First-principles data

formula & symmetry & case & functional & remark & result \\
\hline
GaScO$_{3}$ & R$\bar{3}$, #148 & pair: Ga Sc & PET-MAD, in a cluster expansion on structures that the potential relaxed and DFT didn't & - & critical temperature for disordering predicted by a machine-learned interatomic potential's cluster expansion 210 K; onset temperature of the fully disordered phase (ML-potential cluster expansion) 220 K; proportion of antisites at 1000 K predicted by a cluster expansion of machine learning interatomic potential energies 50 %; chemical ordering energy from a cluster expansion fitted to a machine-learning potential 6 meV atom⁻¹ \\
rocksalt PbTe & - & - & PET-MAD, in a cluster expansion on structures that the potential relaxed and DFT didn't & or higher & critical temperature for disordering predicted by a machine-learned interatomic potential's cluster expansion 4000 K; onset temperature of the fully disordered phase (ML-potential cluster expansion) 4000 K \\
Sb2TeSe2 & P21/c & pair: Se Te & PET-MAD, in a cluster expansion on structures that the potential relaxed and DFT didn't & - & critical temperature for disordering predicted by a machine-learned interatomic potential's cluster expansion 370 K; onset temperature of the fully disordered phase (ML-potential cluster expansion) 2390 K; proportion of antisites at 1000 K predicted by a cluster expansion of machine learning interatomic potential energies 50.5 %; chemical ordering energy from a cluster expansion fitted to a machine-learning potential 14 meV atom⁻¹ \\
Sn$_{2}$AuZr$_{6}$ & P$\bar{6}$2m, #189 & pair: Au Sn & PET-MAD, in a cluster expansion on structures that the potential relaxed and DFT didn't & - & critical temperature for disordering predicted by a machine-learned interatomic potential's cluster expansion 2160 K; proportion of antisites at 1000 K predicted by a cluster expansion of machine learning interatomic potential energies 2.5 %; chemical ordering energy from a cluster expansion fitted to a machine-learning potential 41 meV atom⁻¹ \\
PtZrGe & F$\bar{4}$3m, #216 & pair: Ge Zr & PET-MAD, in a cluster expansion on structures that the potential relaxed and DFT didn't & or higher & critical temperature for disordering predicted by a machine-learned interatomic potential's cluster expansion 4000 K; onset temperature of the fully disordered phase (ML-potential cluster expansion) 4000 K \\